First-principles data

compound & space group & case & functional & remark & ΔE_sub [eV] \\
\hline
lithium lutetium sulfide (LiLuS2) & #166 & As_{S}, 1 in every 14 substituted & DFT (LDA) & doubtful: it includes the strain energy of another functional's geometry & 3.50 \\
intermetallic V3Co & #223 & W_{V}, 1 in every 24 substituted & SevenNet-0 (machine-learned potential) & - & 0.12 \\